DFT results

Compound, System, Method, Remark, Activation barrier from the separately adsorbed reactants [eV]
reaction SiF* + H* → HF* + Si* on Ru/Si-terminated CsCl-type RuSi(110), -, r2SCAN+rVV10//rev-vdW-DF2, the same calculation in rev-vdW-DF2 missed its lab check, 2.30
conversion of adsorbed Al(C₂H₅)₃ and adsorbed CuI into adsorbed Al(C₂H₅)₃I and adsorbed Cu on Al-terminated θ-CuAl₂(001), -, RPBE//rev-vdW-DF2, the surface itself rearranges; further bonds break past the saddle, 0.69
surface step Rh(CH₂CHCHCH₂)* + O* → Rh(CH₂CHCHCH)* + OH* on the (111) face of rhodium, -, optB88-vdW//rev-vdW-DF2, the same calculation in rev-vdW-DF2 missed its lab check, 1.57
the reaction MoCl4* + B* → MoCl3* + BCl* on Mo(110) precovered with 23.2 B per nm², 1.12 nm² cell, r2SCAN+rVV10//rev-vdW-DF2, "the same calculation in rev-vdW-DF2 missed its lab check on clean surfaces' barriers; an adsorbed state may be short-lived; the barrier may be too high, as the path starts above the reactants' lowest state", 1.23
surface step CH₂C(O)CHO* + O* → CH₂C(O)CO* + OH* on the (111) face of copper, -, r2SCAN+rVV10//rev-vdW-DF2, the same calculation in rev-vdW-DF2 missed its lab check, 1.39
reaction Ni(tmeda)Cl2* + SiH3* → Ni(tmeda)Cl* + SiH3Cl* on Si-terminated NiSi2(111), tmeda: tetramethylethylenediamine, RPBE//rev-vdW-DF2, "the path may rise further; only an estimate, as no saddle converged; further bonds break past the saddle", 0.87
surface step IrCl₂* + H* → IrCl* + HCl* on the (111) face of iridium, -, optB88-vdW//rev-vdW-DF2, the same calculation in rev-vdW-DF2 missed its lab check; a bond is so stretched that an adsorbate may be little more than its pieces, 0.98
surface reaction H₂* + Cl* → HCl* + H* on the Al-terminated RuAl(100) surface, -, optB88-vdW//rev-vdW-DF2, "the same calculation in rev-vdW-DF2 missed its lab check; probably too high; only an estimate, as no saddle converged; the top lies below the separated reactants or products", 1.43